{"formula": "Ga5ZnSr2", "sg": "Cmcm", "xc": "r²SCAN", "Fermi-level DOS projected onto Sr 4d orbitals (per eV per Sr atom)": 0.34, "Fermi-level DOS projected onto Zn 3d orbitals (per eV per Zn atom)": 0.007, "Fermi-level DOS projected onto Ga 4s orbitals (per eV per Ga atom)": 0.022, "Fermi-level DOS projected onto Ga 4p orbitals (per eV per Ga atom)": 0.24}